initially unpassivated palladium (111) surface with bromine adsorbed to an areal density of 3.8 atoms/nm², 0.79 nm² cell
functional: RPBE//r2SCAN+rVV10
remark: its electronic state is in doubt; r2SCAN+rVV10 missed its lab check on level shifts; r2SCAN+rVV10's magnetism here may be an artefact
WF: 5.01 eV
work function change relative to the unmodified surface: -0.01 eV

amorphous In-Zn oxide (In:Zn = 2:1), In atom (neighbours O at 2.05, 2.12, 2.15 and 2.22 Å; H at 1.89 Å; nearest metal In at 3.13 Å; 1.89 Å from the defect) at an O vacancy holding one H (charge +1; as H on metal; the missing O was bonded to 3 In and 1 Zn; nearest metals In at 2.0 Å, Zn at 2.2 Å, In at 2.2 Å, In at 2.7 Å and Zn at 3.3 Å)
functional: HSE06 ΔSCF on r2SCAN geometries
remark: not checked against measurements; a learned potential made the glass; without the cell's charged background, about 0.2 eV higher per unit of positive charge
EB(In 3d) − ⟨EB(In 3d, defect-free film)⟩: 0.14 eV